First-principles data

crystal	space group	theory	result
Bi$_4$SSe$_3$Te$_2$	R3m, No. 160	MACE-MPA-0+D3(BJ) (machine-learned potential)	G$_H$ 16.16 GPa; Young's modulus (Voigt–Reuss–Hill average) 42.21 GPa; second-order elastic constant C$_{11}$ 70.34 GPa; second-order elastic constant C$_{12}$ 26.95 GPa; second-order elastic constant C$_{13}$ 26.61 GPa; second-order elastic constant C$_{33}$ 39.23 GPa
AgCo$_3$Ru$_2$	P4/mmm, No. 123	MACE-MPA-0 (machine-learned potential)	G$_H$ 95.97 GPa; Young's modulus (Voigt–Reuss–Hill average) 242.7 GPa; second-order elastic constant C$_{11}$ 356.0 GPa; second-order elastic constant C$_{12}$ 78.57 GPa; second-order elastic constant C$_{13}$ 120.6 GPa; second-order elastic constant C$_{33}$ 217.5 GPa
PdCoHf$_2$Ge$_2$	P3m1, No. 156	MACE-MPA-0 (machine-learned potential)	G$_H$ 60.66 GPa; Young's modulus (Voigt–Reuss–Hill average) 159.0 GPa; second-order elastic constant C$_{11}$ 246.1 GPa; second-order elastic constant C$_{12}$ 139.0 GPa; second-order elastic constant C$_{13}$ 92.78 GPa; second-order elastic constant C$_{33}$ 166.1 GPa
Fe8Co2SnGe	I4/mmm	PET-OMat-S (machine-learned potential)	G$_H$ 62.75 GPa; Young's modulus (Voigt–Reuss–Hill average) 160.1 GPa; second-order elastic constant C$_{11}$ 211.1 GPa; second-order elastic constant C$_{12}$ 39.93 GPa; second-order elastic constant C$_{13}$ 95.60 GPa; second-order elastic constant C$_{33}$ 189.7 GPa
Hg$_2$BeTe$_3$	Cmc2$_1$, No. 36	MACE-MPA-0+D3(BJ) (machine-learned potential)	G$_H$ 16.51 GPa; Young's modulus (Voigt–Reuss–Hill average) 44.38 GPa; Poisson's ratio (Hill) 0.344; longitudinal wave velocity of the polycrystalline aggregate 3.091 km s⁻¹; polycrystalline transverse sound velocity 1.505 km s⁻¹; Debye temperature from elastic constants 161.8 K
AlGa$_2$InSb$_2$As$_2$	Cm, No. 8	DFT-PBEsol	G$_H$ 31.22 GPa; Young's modulus (Voigt–Reuss–Hill average) 78.97 GPa; Poisson's ratio (Hill) 0.265; Vickers hardness (empirical model) 4.714 GPa; longitudinal wave velocity of the polycrystalline aggregate 4.334 km s⁻¹; polycrystalline transverse sound velocity 2.451 km s⁻¹
Pb$_4$MgTe$_3$SSe	Cm, No. 8	PET-OMAD-S (machine-learned potential)	G$_H$ 21.17 GPa; Young's modulus (Voigt–Reuss–Hill average) 54.70 GPa; highest Gamma-point phonon wavenumber of the calculated cell 188.6 cm⁻¹; ΔE$_{mix}$ vs. C2/m MgPb$_4$S$_4$Se and C2/m MgPb$_4$Te$_4$Se 13.64 meV/atom; Poisson's ratio (Hill) 0.292; longitudinal wave velocity of the polycrystalline aggregate 3.064 km s⁻¹
SnSi$_5$	I$\bar{4}$m2, No. 119	WC	G$_H$ 50.52 GPa; Young's modulus (Voigt–Reuss–Hill average) 125.2 GPa; second-order elastic constant C$_{11}$ 155.5 GPa; second-order elastic constant C$_{12}$ 29.42 GPa; second-order elastic constant C$_{13}$ 54.51 GPa
CaCrMnP2	I-4m2	PET-OMat-S (machine-learned potential)	G$_H$ 51.98 GPa; Young's modulus (Voigt–Reuss–Hill average) 118.4 GPa; second-order elastic constant C$_{11}$ 161.7 GPa; second-order elastic constant C$_{12}$ 55.30 GPa; second-order elastic constant C$_{13}$ 32.58 GPa; second-order elastic constant C$_{33}$ 42.92 GPa
Au$_5$Lu	F$\bar{4}$3m, No. 216	SevenNet-0 (machine-learned potential)	G$_H$ 16.28 GPa; Young's modulus (Voigt–Reuss–Hill average) 46.69 GPa; second-order elastic constant C$_{11}$ 127.9 GPa; second-order elastic constant C$_{12}$ 113.9 GPa; second-order elastic constant C$_{44}$ 28.32 GPa; Poisson's ratio (Hill) 0.434
PtSnS$_2$Se$_2$	C2/m, No. 12	rVV10	G$_H$ 21.17 GPa; Young's modulus (Voigt–Reuss–Hill average) 53.49 GPa; Poisson's ratio (Hill) 0.263
VMg$_5$O$_6$	C2/m, No. 12	DFT-PBEsol	G$_H$ 118.8 GPa; Young's modulus (Voigt–Reuss–Hill average) 287.4 GPa; maximum local spin moment 2.287 μB; Poisson's ratio (Hill) 0.209; longitudinal wave velocity of the polycrystalline aggregate 9.053 km s⁻¹; polycrystalline transverse sound velocity 5.489 km s⁻¹
CaPdTe	I41md	PET-OMAD-S (machine-learned potential)	G$_H$ 17.23 GPa; Young's modulus (Voigt–Reuss–Hill average) 47.51 GPa; second-order elastic constant C$_{11}$ 86.53 GPa; second-order elastic constant C$_{12}$ 38.33 GPa; second-order elastic constant C$_{13}$ 55.68 GPa; second-order elastic constant C$_{33}$ 145.6 GPa
GaSc$_3$O	Pm$\bar{3}$m, No. 221	MACE-MPA-0 (machine-learned potential)	G$_H$ 64.15 GPa; Young's modulus (Voigt–Reuss–Hill average) 160.0 GPa; second-order elastic constant C$_{11}$ 183.9 GPa; second-order elastic constant C$_{12}$ 66.04 GPa; second-order elastic constant C$_{44}$ 67.90 GPa; Poisson's ratio (Hill) 0.247
Bi$_4$AuAg$_3$Ca$_2$Ba$_2$	Cm, No. 8	PET-OMat-S (machine-learned potential)	G$_H$ 17.05 GPa; Young's modulus (Voigt–Reuss–Hill average) 44.07 GPa; highest Gamma-point phonon wavenumber of the calculated cell 160.9 cm⁻¹; ΔE$_{mix}$ vs. P$\bar{3}$m1 BaCaAu$_2$Bi$_2$ and P$\bar{3}$m1 BaCaAg$_2$Bi$_2$ -2.442 meV/atom; Poisson's ratio (Hill) 0.293; longitudinal wave velocity of the polycrystalline aggregate 2.740 km s⁻¹
AlNi$_2$Pt$_2$Co$_4$Si$_3$	Fmm2, No. 42	PET-OMat-S (machine-learned potential)	G$_H$ 53.96 GPa; Young's modulus (Voigt–Reuss–Hill average) 146.4 GPa; highest Gamma-point phonon wavenumber of the calculated cell 421.6 cm⁻¹; ΔE$_{mix}$ vs. P$\bar{4}$m2 Co$_2$PtNiSi$_2$ and P$\bar{4}$m2 Co$_2$PtNiAl$_2$ -8.101 meV/atom; Poisson's ratio (Hill) 0.356; longitudinal wave velocity of the polycrystalline aggregate 5.241 km s⁻¹
CdHgZnSe3	P3m1	PET-MAD-S 1.6 (machine-learned potential)	G$_H$ 17.54 GPa; Young's modulus (Voigt–Reuss–Hill average) 47.18 GPa; second-order elastic constant C$_{11}$ 75.49 GPa; second-order elastic constant C$_{12}$ 36.72 GPa; second-order elastic constant C$_{13}$ 35.19 GPa; second-order elastic constant C$_{33}$ 91.69 GPa
Ge$_5$C$_3$	I$\bar{4}$2m, No. 121	PET-OMat-S+D3(BJ) (machine-learned potential)	G$_H$ 103.6 GPa; Young's modulus (Voigt–Reuss–Hill average) 247.9 GPa; second-order elastic constant C$_{11}$ 240.1 GPa; second-order elastic constant C$_{12}$ 82.73 GPa; second-order elastic constant C$_{13}$ 85.86 GPa; second-order elastic constant C$_{33}$ 235.5 GPa
Sn$_2$Ir$_2$Mg	P$\bar{3}$m1, No. 164	PET-OMat-S (machine-learned potential)	G$_H$ 51.20 GPa; Young's modulus (Voigt–Reuss–Hill average) 134.2 GPa; second-order elastic constant C$_{11}$ 171.3 GPa; second-order elastic constant C$_{12}$ 80.71 GPa; second-order elastic constant C$_{13}$ 81.66 GPa; second-order elastic constant C$_{33}$ 241.1 GPa
NbMg$_4$O$_5$	I4/m, No. 87	PET-OMat-S (machine-learned potential)	G$_H$ 82.40 GPa; Young's modulus (Voigt–Reuss–Hill average) 207.1 GPa; second-order elastic constant C$_{11}$ 266.2 GPa; second-order elastic constant C$_{12}$ 100.2 GPa; second-order elastic constant C$_{13}$ 72.00 GPa; second-order elastic constant C$_{33}$ 259.6 GPa
Pd$_3$AgTa$_6$	Amm2, No. 38	DFT-PBEsol	G$_H$ 72.54 GPa; Young's modulus (Voigt–Reuss–Hill average) 195.1 GPa; Poisson's ratio (Hill) 0.345; longitudinal wave velocity of the polycrystalline aggregate 4.491 km s⁻¹; polycrystalline transverse sound velocity 2.187 km s⁻¹; Debye temperature from elastic constants 287.0 K
PbGe9	I-4m2	MACE-MPA-0 (machine-learned potential)	G$_H$ 29.53 GPa; Young's modulus (Voigt–Reuss–Hill average) 76.25 GPa; second-order elastic constant C$_{11}$ 110.2 GPa; second-order elastic constant C$_{12}$ 27.74 GPa; second-order elastic constant C$_{13}$ 46.45 GPa; second-order elastic constant C$_{33}$ 86.19 GPa
Au$_5$Sc	P$\bar{6}$2m, No. 189	DFT-PBEsol	G$_H$ 38.31 GPa; Young's modulus (Voigt–Reuss–Hill average) 106.1 GPa; second-order elastic constant C$_{11}$ 219.0 GPa; second-order elastic constant C$_{12}$ 144.5 GPa; second-order elastic constant C$_{13}$ 109.4 GPa; second-order elastic constant C$_{33}$ 219.7 GPa
Na$_2$RbCsS$_2$	P4mm, No. 99	PET-MAD-S 1.6 (machine-learned potential)	G$_H$ 12.28 GPa; Young's modulus (Voigt–Reuss–Hill average) 31.32 GPa; second-order elastic constant C$_{11}$ 46.02 GPa; second-order elastic constant C$_{12}$ 6.55 GPa; second-order elastic constant C$_{13}$ 18.11 GPa; second-order elastic constant C$_{33}$ 31.85 GPa
AgCu$_2$Au$_3$	C2/m, No. 12	EAM (force field)	G$_H$ 37.17 GPa; Young's modulus (Voigt–Reuss–Hill average) 102.9 GPa; highest Gamma-point phonon wavenumber of the calculated cell 177.5 cm⁻¹; Poisson's ratio (Hill) 0.384; longitudinal wave velocity of the polycrystalline aggregate 3.634 km s⁻¹; polycrystalline transverse sound velocity 1.579 km s⁻¹
Ta$_2$Mg$_2$O$_7$	C2/m, No. 12	MACE-MPA-0 (machine-learned potential)	G$_H$ 37.17 GPa; Young's modulus (Voigt–Reuss–Hill average) 99.63 GPa; Poisson's ratio (Hill) 0.340; longitudinal wave velocity of the polycrystalline aggregate 5.229 km s⁻¹; polycrystalline transverse sound velocity 2.574 km s⁻¹; Debye temperature from elastic constants 356.5 K
Al$_2$GaIn$_2$P$_5$	I$\bar{4}$m2, No. 119	GFN1-xTB (tight binding)	G$_H$ 31.25 GPa; Young's modulus (Voigt–Reuss–Hill average) 81.77 GPa; second-order elastic constant C$_{11}$ 120.8 GPa; second-order elastic constant C$_{12}$ 37.13 GPa; second-order elastic constant C$_{13}$ 57.06 GPa; second-order elastic constant C$_{33}$ 95.72 GPa
Ba4In2AlGaO10	Imm2	SevenNet-0 (machine-learned potential)	G$_H$ 47.26 GPa; Young's modulus (Voigt–Reuss–Hill average) 122.0 GPa; highest Gamma-point phonon wavenumber of the calculated cell 756.0 cm⁻¹; Poisson's ratio (Hill) 0.291; longitudinal wave velocity of the polycrystalline aggregate 5.203 km s⁻¹; polycrystalline transverse sound velocity 2.826 km s⁻¹
CaZrPd2	P4/mmm	DFT-HSE06	G$_H$ 32.48 GPa; Young's modulus (Voigt–Reuss–Hill average) 85.86 GPa; second-order elastic constant C$_{11}$ 138.7 GPa; second-order elastic constant C$_{12}$ 69.92 GPa; second-order elastic constant C$_{13}$ 45.42 GPa; second-order elastic constant C$_{33}$ 128.4 GPa
Al2AsSb	R3m	PET-MAD-S 1.6 (machine-learned potential)	G$_H$ 32.01 GPa; Young's modulus (Voigt–Reuss–Hill average) 81.07 GPa; second-order elastic constant C$_{11}$ 103.4 GPa; second-order elastic constant C$_{12}$ 35.56 GPa; second-order elastic constant C$_{13}$ 31.05 GPa; second-order elastic constant C$_{33}$ 118.4 GPa
Al$_2$Pt$_5$Y	I4/mmm, No. 139	PET-OMat-S (machine-learned potential)	G$_H$ 69.30 GPa; Young's modulus (Voigt–Reuss–Hill average) 183.1 GPa; second-order elastic constant C$_{11}$ 241.7 GPa; second-order elastic constant C$_{12}$ 133.8 GPa; second-order elastic constant C$_{13}$ 137.8 GPa; second-order elastic constant C$_{33}$ 231.2 GPa
ordered MoSi$_{0.75}$Ge$_{0.25}$	C2/m, No. 12	PET-MAD-S 1.6 (machine-learned potential)	G$_H$ 89.26 GPa; Young's modulus (Voigt–Reuss–Hill average) 231.7 GPa; Poisson's ratio (Hill) 0.298; longitudinal wave velocity of the polycrystalline aggregate 6.397 km s⁻¹; polycrystalline transverse sound velocity 3.431 km s⁻¹; Debye temperature from elastic constants 464.6 K